Simulation summary

DFT-PBEsol gives sulfur substituting for phosphorus (S_{P}) (next to 1 Al and 3 B) in Al3B2P5 (Cm, no. 8) (1 in 15) (remark: doubtful: the moment doesn't fit the electron count, so bands are partly filled on this k-mesh) a net spin magnetisation per cell of 0.666 Bohr magnetons and a largest local spin magnetic moment μ_spin of 0.065 Bohr magnetons. r2SCAN+rVV10 gives a neutral Se-on-Mo antisite in WMoSe4 (Pmmn) (24-atom cell) (remark: doubtful: the moment doesn't fit the electron count, so bands are partly filled on this k-mesh) a net spin magnetisation per cell of 0.625 Bohr magnetons and a largest local spin magnetic moment μ_spin of 0.379 Bohr magnetons. DFT-PBEsol predicts that antimony substituting for magnesium (Sb_{Mg}) in MgSiO3 (magnesium metasilicate) (C2/m, no. 12) (16.7% Sb) has a net spin magnetisation per cell of 0.999 Bohr magnetons and a largest local spin magnetic moment μ_spin of 0.249 Bohr magnetons. DFT-PBEsol predicts that the neutral nitrogen vacancy (V_{N}) (site 1 of 2) in beta-silicon nitride (P63/m, no. 176) (42-atom cell) has a net spin magnetisation per cell of 0.999 Bohr magnetons and a largest local spin magnetic moment μ_spin of 0.102 Bohr magnetons. mBJ predicts that nitrogen substituting for oxygen (N_{O}) (site 2 of 2) in BaSrTi2O6 (BST50) (I4mm, no. 107) (16.7% N) has a net spin magnetisation per cell of 1 Bohr magnetons and a largest local spin magnetic moment μ_spin of 0.585 Bohr magnetons. DFT-PBEsol predicts that a neutral zirconium self-interstitial (Zr_{i}) in Ba2ZrTiO6 (Fm-3m, no. 225) (30-atom cell) (remark: doubtful: the moment doesn't fit the electron count, so bands are partly filled on this k-mesh) has a net spin magnetisation per cell of 0.653 Bohr magnetons and a largest local spin magnetic moment μ_spin of 0.093 Bohr magnetons. BLYP gives the neutral lithium vacancy (V_{Li}) (site 3 of 3) in layered Li2MnO3 (C2/m, no. 12) (36-atom cell) (remark: doubtful) a net spin magnetisation per cell of 0.385 Bohr magnetons and a largest local spin magnetic moment μ_spin of 2.247 Bohr magnetons. DFT-PBE predicts that a neutral Sn vacancy (site 1 of 2) in Sn3GeO8 (Cmmm) (24-atom cell) has a net spin magnetisation per cell of 3.996 Bohr magnetons and a largest local spin magnetic moment μ_spin of 0.598 Bohr magnetons.